{"compound": "monoclinic K8Li8Pb7TaF48", "space_group": "C2", "method": "PBE0", "V/N [Å³ per atom]": 16.9}
{"compound": "La4BrCl3", "space_group": "I4/mmm", "method": "r2SCAN+rVV10", "calculated Eg [eV]": 0.00}
{"compound": "cubic ordered Cd0.25Zn0.75Se", "space_group": "P-43m", "system": "iron in an interstitial position", "method": "DFT (r2SCAN)", "ΔV_rel(Fe_i) [Å3]": 17.0, "change in total cell magnetisation on addition of one iron atom [Bohr magnetons]": 2.07}
{"compound": "orthorhombic FeAg24Sn7", "space_group": "Imm2", "method": "DFT (LDA)", "shear elastic modulus [GPa]": 32, "elastic modulus [GPa]": 87}
{"compound": "orthorhombic K2MoS4", "space_group": "Pnma", "system": "neutral vacant sulfur site, S-rich", "method": "DFT (r2SCAN)", "defect formation enthalpy ΔHf [eV]": 2.62}
{"compound": "orthorhombic GeO", "space_group": "P2_12_12_1", "system": "gallium in an interstitial position", "method": "r2SCAN, against HSE06's band edges", "donor energy level below the bottom of the conduction band [eV]": 0.52, "acceptor CTL w.r.t. VBM [eV]": 1.12, "distance of the deepest charge transition level from the closer band edge [eV]": 0.52}
{"compound": "Hf2N2S", "space_group": "P-3m1", "method": "G0W0 with the Wannier-Mott model (from r2SCAN)", "remark": "estimated for the indirect exciton, with the direct one at 2.97 eV, and with the binding by the Wannier-Mott model", "calculated Eg^opt (G0W0+BSE) [eV]": 1.83}
{"compound": "monoclinic Sn3WO6", "space_group": "C2/c", "system": "hydrogen in an interstitial position", "method": "the study of a defect (r2SCAN+rVV10, against HSE06's band edges, with one trapped carrier's self-interaction removed)", "formation energy of the defect with the Fermi level at mid-gap, under growth conditions that favour it [eV]": 1.00}
{"compound": "hexagonal SrZnOTe", "space_group": "P6_3mc", "method": "HSE06+D3", "magnetic moment per atom [μ_B/atom]": 0.00}
{"compound": "hexagonal Al4GeC4", "space_group": "P6_3mc", "method": "DFT (r2SCAN)", "effective hole mass mh* along the direction of largest mass [m_0]": 18, "vertical energy spacing from the valence band edge to the next band below [eV]": 0.00, "smallest energy separation to the next band among states near the valence band maximum [eV]": 0.00, "energy separation between the VBM and the opposite-spin valence band edge [eV]": 0.00}
{"compound": "(0001)-oriented trigonal ScNi2In2 surface", "space_group": "P-3m1", "system": "spin polarisation off", "method": "DFT (r2SCAN)", "γ_surf [J m-2]": 1.18}
{"compound": "(1-10)-oriented triclinic Tl2GeSe3 surface", "space_group": "P-1", "method": "r2SCAN+rVV10", "γ_surf [J m-2]": 0.24}
{"compound": "(100)-oriented monoclinic LaAu2In3 surface", "space_group": "C2/m", "method": "DFT (r2SCAN)", "γ_surf [J m-2]": 0.74}
{"compound": "CuAu-ordered GaAs0.5P0.5", "space_group": "P-4m2", "method": "r2SCAN+rVV10", "crystal elongation from the Wulff construction": 1.01, "particle flatness (Wulff model)": 1, "fraction of the Wulff shape covered by the predominant {hkl} family [%]": 65, "Wulff-shape surface energy Σγ_hkl A_hkl/ΣA_hkl [J m-2]": 0.95, "energy of formation of a 5 nm nanocrystal [eV/atom]": -0.304, "sphericity of the Wulff shape": 0.92}
{"compound": "orthorhombic Ba5As2O2", "space_group": "Ima2", "method": "hybrid DFT (HSE06)", "calculated direct gap Eg^dir [eV]": 1.83, "calculated band-gap energy (incl. SOC) [eV]": 1.69}
{"compound": "(10-10)-oriented hexagonal BaPt surface", "space_group": "P6_3/mmc", "method": "DFT (r2SCAN)", "r²SCAN adsorption energy of H [eV]": -0.465, "*CO adsorption energy ΔE from r2SCAN [eV]": -2.12, "r2SCAN adsorption energy of H relative to that of CO [eV]": 1.65}
{"compound": "rhombohedral Pb4SnTeS4", "space_group": "R3m", "method": "r2SCAN+rVV10", "calculated Eg [eV]": 0.45}
{"compound": "(102)-oriented tetragonal ordered Mg0.75Cd0.25S surface", "space_group": "I-42m", "method": "r2SCAN+rVV10", "ionization potential [eV]": 6.58}
{"compound": "(10-17)-oriented rhombohedral Th2C surface", "space_group": "R-3m", "method": "r2SCAN+D4", "workfunction [eV]": 2.81}
{"compound": "UMoC2", "space_group": "Pnma", "system": "(103) surface", "method": "DFT (r2SCAN)", "workfunction [eV]": 3.75}
{"compound": "Sc8In7RhF48", "space_group": "R-3", "method": "hybrid DFT (HSE06)", "calculated Eg [eV]": 4.68}
{"compound": "(10-10)-oriented hexagonal K2CO3 surface", "space_group": "P6_3/mmc", "method": "DFT (r2SCAN)", "γ_surf [J m-2]": 0.35}
{"compound": "(20-3)-oriented monoclinic BiS2 surface", "space_group": "C2/m", "method": "r2SCAN+rVV10", "remark": "may be polar", "γ_surf [J m-2]": 0.56}
{"compound": "(010)-oriented orthorhombic Li2CdSnS4 surface", "space_group": "Pmn2_1", "method": "r2SCAN+rVV10", "E_vac − E_CBM (semilocal DFT) [eV]": 3.87, "semilocal ionisation potential IP = E_vac − EV [eV]": 6.32}